DFT results

Q: What does MACE-MPA-0+D3(BJ) (machine-learned potential) give for tetragonal Zn2GeTe4 in I-42m (uniaxial strain ε = -1.5% along [100]) (remark: without LO-TO splitting)?
A: The highest optical phonon frequency at Γ is 212 cm-1.

Q: What does r²SCAN give for tetragonal InGaAl2N4 in P-42m (5 GPa) (remark: without LO-TO splitting)?
A: The highest optical phonon frequency at Γ is 711 cm-1.

Task: estimate the GGA-PBEsol result for trigonal CaZn5S4Se2 in P3m1 (remark: without LO-TO splitting).
Answer: highest optical phonon frequency at Γ 336 cm-1

Task: estimate the PET-OMAD-S (machine-learned potential) result for ZrNbRe2 in P4/mmm (+3.38% shear strain between [100] and [001]) (remark: without LO-TO splitting).
Answer: highest optical phonon frequency at Γ 265 cm-1